At the r2SCAN+rVV10 level, a shorted capacitor of wurtzite Zn0.67Mg0.33O (0001) between Si-ended CoSi2(111) electrodes (8 cation planes thick, ordered alloy with zigzag chains of the rarer cation, fluorite-type CoSi2 strained to fit the film, single domain, at the interface that the polarization points toward) (remark: not checked against measurements; an electrode reconstructed; an interface reacted) shows a density of atomic contacts across the interface between film-side Zn and electrode-side Si of 7.3 per nm², a minimum distance between Zn in the film and Si in the electrode of 2.49 Å, a mean separation of film Zn and electrode Si atoms in contact across the interface of 2.51 Å, a density of atomic contacts across the interface between film-side Mg and electrode-side Si of 1.2 per nm², a minimum distance between Mg in the film and Si in the electrode of 2.77 Å and a mean separation of film Mg and electrode Si atoms in contact across the interface of 2.77 Å.